Simulation summary

We ran rSCAN on an isolated sheet of SnGe₄S₇Se₃ (remark: doubtful: it includes the strain energy of another functional's geometry) and found that its mixing energy relative to isostructural Sn₅S₇Se₃ and Ge₅S₇Se₃ sheets is 11.20 meV atom⁻¹.